Computed values

Compound; Case; Functional; Remark; Result
SiO2/Si0.75Ge0.25(110) strained to Si; "Si dangling bond (backed by two O and one Si) with added Cl (charge 0; 1.8 Å into the amorphous SiO2 from the interface; nearest its centre are Cl at 1.0 Å, Si at 1.0 Å and O at 2.1 Å) in a stack"; PBEsol on HSE06 geometries; "atoms' shifts narrowly missed their lab check; one small model of the interface"; "initial-state Si 2p binding-energy shift caused by the defect (one atom 1.0 Å from the defect's centre) 0.61 eV; initial-state O 1s binding-energy shift caused by the defect (one atom 2.1 Å from the defect's centre) 0.08 eV; initial-state O 1s binding-energy shift caused by the defect (one atom 2.2 Å from the defect's centre) 0.17 eV; initial-state Si 2p binding-energy shift caused by the defect (one atom 2.7 Å from the defect's centre) 0.14 eV; initial-state Si 2p binding-energy shift caused by the defect (one atom 3.3 Å from the defect's centre) 0.03 eV; initial-state O 1s binding-energy shift caused by the defect (one atom 3.3 Å from the defect's centre) -0.07 eV"
SiO2 on Si(110); "Si vacancy (charge -2; 8.6 Å into the Si from the interface; nearest its centre are Si at 1.1 Å, Si at 2.1 Å and Si at 2.1 Å) in a stack"; PBEsol on HSE06 geometries; "atoms' shifts narrowly missed their lab check; one small model of the interface"; "initial-state Si 2p binding-energy shift caused by the defect (one atom 1.1 Å from the defect's centre) 0.37 eV; initial-state Si 2p binding-energy shift caused by the defect (mean over 2 atoms 2.1 Å from the defect's centre, the lower in value of 2 sorts there) -0.64 eV; initial-state Si 2p binding-energy shift caused by the defect (one atom 2.1 Å from the defect's centre, the higher in value of 2 sorts there) -0.53 eV; initial-state Si 2p binding-energy shift caused by the defect (one atom 3.5 Å from the defect's centre, the 3rd highest in value of 3 sorts there) -0.76 eV; initial-state Si 2p binding-energy shift caused by the defect (one atom 3.5 Å from the defect's centre, the 2nd highest in value of 3 sorts there) -0.60 eV; initial-state Si 2p binding-energy shift caused by the defect (one atom 3.5 Å from the defect's centre, the highest in value of 3 sorts there) -0.49 eV"